FeSi2 (P4/mmm, tetragonal), -2% uniaxial strain along [001] by vdW-DF3-opt1 (remark: without LO-TO splitting) => top zone-centre optical mode 584 cm⁻¹
La2Zn2AsSbO2 (P4mm, tetragonal), +2.4% biaxial strain in the (001) plane by MACE-MPA-0 (machine-learned potential) => E_strained − E_unstrained 7.963 meV/atom, average in-plane stress (tensile positive) 2.539 GPa
CdFe2SiP (I4mm, tetragonal) by MACE-MPA-0 (machine-learned potential) => second-order elastic constant C44 11.42 GPa, Voigt-Reuss-Hill Poisson ratio ν_VRH 0.395
VMoP2 (P-3m1, trigonal) by DFT-HSE06 => compression modulus 224 GPa
AuLiCuPSe4 (I-4, tetragonal) by PBEsol+D4 => formation energy from the elements -0.23 eV/atom
HfZrMoAu (F-43m, cubic) by DFT-PBEsol => mean density of states in a window of roughly ±0.2 eV centred on EF 0.769 states/eV per atom, Fermi-surface average of vF 4.270 10⁵ m/s, Hill shear modulus 54.91 GPa, modulus of elasticity (Hill average) 148.6 GPa, second-order elastic constant C11 217.3 GPa, second-order elastic constant C12 143.5 GPa
V4CrMo5 (Amm2, orthorhombic) by DFT-r2SCAN => formation energy from the elements -0.08 eV/atom
ordered SnS0.5Te0.5Se (Cm, monoclinic) by DFT (LDA) => frequency of the lowest Γ-point optical mode (negative values denote imaginary frequencies) 43.54 cm⁻¹
ScNiPdIn (F-43m, cubic) by DFT-PBEsol => mean density of states in a window of roughly ±0.2 eV centred on EF 0.558 states/eV per atom, Fermi-surface average of vF 5.526 10⁵ m/s, Hill shear modulus 46.42 GPa, modulus of elasticity (Hill average) 125.0 GPa, Voigt-Reuss-Hill Poisson ratio ν_VRH 0.346, longitudinal wave velocity of the polycrystalline aggregate 4.835 km s⁻¹
Fr3OBr (P63/mmc) by r²SCAN+D3(BJ)-ATM => mean electronic dielectric constant ε∞ 3.362, n_avg (long-wavelength limit, mean over directions) 1.834
Ti6ReMoNi4 (I4/mmm) by r²SCAN+rVV10 => formation energy from the elements -0.35 eV/atom
NaLaGeO4 (P4/nmm, tetragonal) by DFT-r2SCAN => mh* (harmonic average over directions) 1.550 m0
Hf2Mn3Fe (R-3m, rhombohedral) by DFT-HSE06 (remark: doubtful) => compression modulus 103 GPa
Ru2ZnAl3 (Cmmm, orthorhombic) by LAK (remark: doubtful: it includes the strain energy of another functional's geometry) => formation energy from the elements -0.60 eV/atom
Ba2IrPdO6 (Fm-3m, cubic), on the lattice of Ba2IrNiO6 by TM => calculated band-gap energy 0.00 eV
ZrTaNiSi3 (Amm2, orthorhombic) by r²SCAN-L => cell volume per atom 15.6 Å^3/atom
BaHfSe3 (P-1) by DFT-PBEsol (remark: without LO-TO splitting) => top zone-centre optical mode 228 cm⁻¹
SnPbGe3Si3 (Pm, monoclinic), -0.8% biaxial strain in the (001) plane by SevenNet-0 (machine-learned potential) => cell volume per atom 25.9 Å^3/atom
omeiite (OsAs2) by DFT-r2SCAN => formation energy from the elements -0.30 eV/atom
zinc-blende GaSb (F-43m) by DFT-r2SCAN => compression modulus 52 GPa; vs experimental value: bulk modulus = 56.14 GPa (298 K, isothermal)
ordered HgS0.25Se0.25Te0.5 (I-42m, tetragonal), +2.4% uniaxial strain along [110] by DFT-r2SCAN => unit-cell parameter a 6.410 Å, c lattice constant 12.34 Å, mass density 7.654 g/cm³, mean nearest-neighbour (NN) spacing 2.676 Å, shortest Hg–X distance (X in the first shell) 2.609 Å, longest center-to-vertex distance in the Hg coordination polyhedron 2.822 Å
ordered InP0.25As0.5Sb0.25 (P-4m2, tetragonal) by DFT-PBEsol => formation energy from the elements -0.14 eV/atom
ordered Zn0.75Cd0.25SbP (P1, triclinic) by DFT-PBEsol => compression modulus 46 GPa
Mg4IrCu (I422, tetragonal) by DFT-PBEsol (remark: without LO-TO splitting) => top zone-centre optical mode 300 cm⁻¹